Computed values

| Formula | Case | Method | Remark | C_Q(⁷¹Ga) [MHz] |
|---|---|---|---|---|
| reduced-density amorphous InGaZnO<sub>4</sub> (ρ = 4.75 g cm⁻³) | Ga atom (bonded to 4 O; 3.46 Å from the defect) at an O vacancy (charge +2; the missing O was bonded to 1 In, 1 Ga and 1 Zn; nearest metals Zn at 1.9 Å, In at 2.2 Å, Ga at 2.5 Å, Ga at 3.2 Å and Ga at 3.3 Å) | LAK on r2SCAN geometries | such values missed their lab check; a learned potential made the glass | 22.6 |